Pd$_{2}$SnTe$_{3}$ [P-3m1, trigonal] was studied in r2SCAN+rVV10, where its ε$_{2}$ at 0.5 eV excluding the intraband (Drude) term equals 105, its ε$_{2}$ at 0.75 eV excluding the intraband (Drude) term equals 53, its ε$_{2}$ at 1 eV excluding the intraband (Drude) term equals 44, its ε$_{2}$ at 1.25 eV excluding the intraband (Drude) term equals 40, its ε$_{2}$ at 1.5 eV excluding the intraband (Drude) term equals 36 and its ε$_{2}$ at 2 eV excluding the intraband (Drude) term equals 22.